amorphous Si36N22C28H54 (SiCN:H, [H] = 39 at.%), reaction Si-N + HF → Si-F + H-N of one molecule with one Si-N bond, at one 1.77 Å bond picked for a low transition state, with the attacked Si bonded to 1 H and 3 N, and the leaving N to 1 H and 2 Si at angles of 114° and 126° to the bond by r2SCAN on r2SCAN+rVV10 geometries (remark: the same calculation in r2SCAN+rVV10 missed its lab check on reaction energies; the glass is a bond-switching model) → net reaction energy E_rxn (reference: molecule in vacuum and empty glass matrix, negative values favorable) -1.00 eV
bond scission of adsorbed CH3C(O)CHC(CH2)O that gives CH3CCHC(CH2)O* and O* on molybdenum (321) by RPBE//rev-vdW-DF2 (remark: not checked against measurements) → reaction energy with each species adsorbed separately -1.20 eV
the reaction Ru(CH3NC(CH3)NCH2)* → Ru* + CH3NC(CH3)NCH2* on Ru(10-15) by rev-vdW-DF2 (remark: this method puts whole depositions too far uphill) → reaction energy with each species adsorbed separately -0.03 eV
reaction Al(C2H5)2(acac)* → Al(C2H5)(acac)* + C2H5* on Al-terminated RuAl(100), acac: acetylacetonate by RPBE//rev-vdW-DF2 (remark: this method puts whole depositions too far uphill) → reaction energy with each species adsorbed separately -0.23 eV
bare C54-TiSi2(001), reaction Hf(NMe2)4 → C8H23HfN4* + H* (by C-H scission; Hf(NMe2)4 = tetrakis(dimethylamido)hafnium) at a full inhibitor layer of 3-hexyne (bound by hexyne → C6H9* + H*; 2.6 per nm²), 1.57 nm² cell by rev-vdW-DF2//r2SCAN+rVV10 (remark: not checked against measurements; a product has no bond to the surface, and might desorb; the slab has a lower form) → energy of the adsorbed products relative to the separated reactants 0.78 eV
amorphous SiO2 with 4.1 OH per nm², reaction OH* + tBuCOOH → O2CtBu* + H2O (tBuCOOH = pivalic acid), 1.45 nm² cell by r2SCAN+rVV10 (remark: not checked against measurements; one patch of a glass that a learned potential made; the slab has a lower form) → energy of the adsorbed products relative to the separated reactants -0.46 eV, ΔE, separated reactants → separated products -0.14 eV, desorption energy E_des of the gas-phase product 0.33 eV
the reaction IrCp(CO)2* + O* → Ir(CO)2* + cyclo[CH(O)CHCHCHCH]* on Ir(211) by RPBE//rev-vdW-DF2 (remark: this method puts whole depositions too far uphill; a pose with a barely broken bond is lower) → reaction energy with each species adsorbed separately -0.15 eV
the reaction Mo(NH3)Cl5* → MoCl5* + NH3* on Mo/N-terminated β-Mo2N(001) by r2SCAN+rVV10//rev-vdW-DF2 (remark: this method puts whole depositions too far uphill; may include the slab's own magnetism; the program warned about an electronic state) → reaction energy with each species adsorbed separately -1.82 eV
elementary step cyclo-C5* → CCCCC* on the Rh(111) surface, ring-C5: a ring of bare carbon atoms by optB88-vdW//rev-vdW-DF2 (remark: not checked against measurements) → reaction energy with each species adsorbed separately -1.70 eV
ZnI_ads + H_ads → Zn_ads + HI_ads on the (111) surface of copper by optB88-vdW//rev-vdW-DF2 (remark: this method puts whole depositions too far uphill) → reaction energy with each species adsorbed separately 1.40 eV
fluorinated silica glass (SiOF) at 7 at.% F (simulated as Si36F8O68), reaction Si-F + H2 → Si-H + HF of one molecule with one Si-F bond, for one representative 1.58 Å bond, attacked Si with Si–F 1.58 Å and Si–O 1.61, 1.61 and 1.61 Å, leaving F bonded to 1 Si by rev-vdW-DF2 on r2SCAN+rVV10 geometries (remark: the same calculation in r2SCAN+rVV10 missed its lab check on reaction energies; the glass is a bond-switching model) → E_products − E_reactants (free molecule and empty glass as reactants, byproduct removed to the gas phase) 1.31 eV
elementary step SiH3CH3* → SiH2CH3* + H* on the Ni-terminated (100) surface of δ-Ni2Si (axes b < a < c) by rev-vdW-DF2 (remark: not checked against measurements) → reaction energy with each species adsorbed separately -0.46 eV
Ta(HBr)(NH)Br(ads) → Ta(NH)Br(ads) + HBr(ads) on ε-TaN(10-11) (N termination) by rev-vdW-DF2 (remark: this method puts whole depositions too far uphill) → reaction energy with each species adsorbed separately -0.41 eV
CHNH* → CNH* + H* on Ru/Si-terminated RuSi(110) with the CsCl structure by rev-vdW-DF2 (remark: not checked against measurements) → reaction energy with each species adsorbed separately 0.18 eV
amorphous HfO2 with 6.7 OH per nm², reaction [CH3S]* + Hf(NMe2)4 → NMe2* + [CH3S]Hf(NMe2)3 (Hf(NMe2)4 = tetrakis(dimethylamido)hafnium) at a full inhibitor layer of methanethiol (bound by MeSH + OH* → CH3S* + H2O; 3.3 per nm²), 1.19 nm² cell by ωB97M-V//r2SCAN+rVV10 (remark: not checked against measurements; one patch of a glass that a learned potential made) → energy of the adsorbed products relative to the separated reactants -1.06 eV
dissociation of adsorbed Ti(NH3)F4 into adsorbed Ti(NH3)F3 and F on the N/Ti-terminated TiN(100) surface by r2SCAN+rVV10//rev-vdW-DF2 (remark: this method puts whole depositions too far uphill) → reaction energy with each species adsorbed separately 1.19 eV
Al2O3 glass, reaction Al-O + H2S → Al-SH + H-O of one molecule with one Al-O bond, typical-bond average, N = 3 by r2SCAN on r2SCAN+rVV10 geometries (remark: the same calculation in r2SCAN+rVV10 missed its lab check on reaction energies; a learned potential made the glass; the search is unsure in glasses with a metal; many such bonds gave no path; at some sites the attacked bond doesn't fully break; at some sites it includes a lasting rearrangement of the glass) → net reaction energy E_rxn (reference: molecule in vacuum and empty glass matrix, negative values favorable) 3.65 eV
amorphous Si3N4 with 4.3 NH2 and 4.3 NH per nm², reaction [C2H3O2]* + MoO2Br2 → Br* + [C2H3O2]MoO2Br at a full inhibitor layer of acetic acid (bound by AcOH + NH2* → C2H3O2* + NH3; 4.3 per nm²), 1.16 nm² cell by optB88-vdW//r2SCAN+rVV10 (remark: not checked against measurements; its edge-sharing tetrahedra may be unusually reactive; one patch of a glass that a learned potential made; the separated products may be too high; the slab has a lower form) → ΔE, separated reactants → separated products 0.64 eV
HCHO_ads → HCO_ads + H_ads on aluminum-terminated Al3Ti(110) by r2SCAN+rVV10//rev-vdW-DF2 (remark: not checked against measurements) → reaction energy with each species adsorbed separately 0.45 eV
decomposition of adsorbed W(C2H5)F3 to adsorbed WF3 and adsorbed C2H5 on the W(110) surface by RPBE//rev-vdW-DF2 (remark: this method puts whole depositions too far uphill) → reaction energy with each species adsorbed separately -0.44 eV
HCHO_ads → HCO_ads + H_ads on silicon-terminated Mo3Si(110) by r2SCAN+rVV10//rev-vdW-DF2 (remark: not checked against measurements) → reaction energy with each species adsorbed separately 0.42 eV
clean InAs(111)B-2×2, reaction H2S(g) → SH* + H* (dissociative adsorption) at two atoms of one trimer (bare As and bare As), 1.92 nm² cell by rev-vdW-DF2//r2SCAN+rVV10 (remark: not checked against measurements; other bonds change too) → reaction energy ΔE, separated reactants → product 1.06 eV
clean NiAl(110) surface, reaction Mo(CO)6 → Mo(CO)5* + CO*, 0.92 nm² supercell by r2SCAN+rVV10 (remark: not checked against measurements) → adsorbed-product state energy with respect to the isolated reactants (with annealing of the surface) -1.83 eV
clean Si(001)-2×1, reaction GeH4(g) → GeH3* + H* (dissociative adsorption) at neighbouring atoms of two dimers in one row (bare Si and bare Si), 2.36 nm² cell by HSE06-D3(BJ)//r2SCAN+rVV10 (remark: not checked against measurements; other bonds change too; the product isn't quite the equation's) → reaction energy ΔE, separated reactants → product -1.85 eV
dissociation step *cyclo[CH(SiI2)CHCHCHCH] → *C5H5 + *SiI2 on MoSi2(10-11) (hexagonal, Si-terminated) by r2SCAN+rVV10//rev-vdW-DF2 (remark: not checked against measurements; the surface itself rearranges) → reaction energy with each species adsorbed separately 0.07 eV